First-principles data

crystal & space group & system & theory & remark & result \\
\hline
Nb2O5(010) slab & Pmmn, #59 & 13.0 Å film & PBEsol & - & surface energy 0.79 J/m2 \\
Cu2S3O12 & R-3 & Cd substituting for Cu (site 2 of 2), 1 in 4 & PBE & - & mean distance from the doped site to its 6 nearest neighbours 2.301 Å; change in volume per atom 2.097 % \\
Ga2TeSe & P3m1 & sheet, 3 layers & revPBE+D3(BJ) & - & hole mass (harmonic mean over directions) 1.420 m_e \\
B2 MgSc & - & - & PBEsol & - & density of states within about 0.4 eV of the Fermi level 1.114 states/eV per atom \\
GaAl4As5 & Imm2 & (100) surface, 6.0 Å film & LDA & doubtful: it includes the strain energy of another functional's geometry & surface energy 0.94 J/m2 \\
Zn3S2Se(100) slab & Imm2, #44 & 7.7 Å film & Stillinger-Weber (force field) & - & surface energy 1.08 J/m2 \\
ScGaS3 & - & neutral antisite Sc on the Ga sublattice (ScGa) in a sheet, 35-atom cell, from the pure elements & MACE-MPA-0 (machine-learned potential) & - & defect formation energy -2.22 eV \\
ordered Sc0.5Al0.25In0.25N & Cm, #8 & - & PBE & doubtful: it includes the strain energy of another functional's geometry & energy of formation -1.07 eV/atom \\